Simulation summary

Q: What does r2SCAN+SOC give for cubic Ru<sub>4</sub>Pd<sub>4</sub>Sb<sub>3</sub>As (P-43m)?
A: The density of states within about 0.4 eV of the Fermi level is 0.564 states/eV per atom and the energy of mixing from RuPdSb and RuPdAs in the F-43m structure is 5.095 meV/atom.

Q: What does rVV10 give for a neutral native Hf interstitial in trigonal HfTiBr<sub>6</sub> (P-31m) (24-atom cell, from the pure elements) (remark: doubtful)?
A: The defect formation energy is 2.14 eV.

Task: estimate the HSE result for a neutral H interstitial in AcHgO6I (P312) (27-atom cell, from the pure elements) (remark: doubtful: it includes the strain energy of another functional's geometry).
Answer: defect formation energy 2.50 eV

Q: What does r²SCAN give for a neutral Sb-site vacancy in orthorhombic Na<sub>4</sub>Ag<sub>2</sub>PSb (Amm2) (32-atom cell, from the pure elements)?
A: The defect formation energy is 2.85 eV.

Task: estimate the rev-vdW-DF2 result for MgRh2 (P63/mmc) (remark: doubtful: it includes the strain energy of another functional's geometry).
Answer: energy of formation -0.22 eV/atom

Task: estimate the r2SCAN+D4 result for rhombohedral Sb<sub>4</sub>Te<sub>2</sub>S (R-3m).
Answer: computed gap between filled and empty levels 0.000 eV

Q: What does r²SCAN give for monoclinic CuNiO<sub>2</sub>(100) (C2/m) (7.2 Å film) (remark: doubtful)?
A: The work function is 4.57 eV.

Q: What does EAM (force field) give for the (110) surface of MgPt4Pd4 (I4/mmm) (11.8 Å film)?
A: The surface energy is 2.56 J/m2.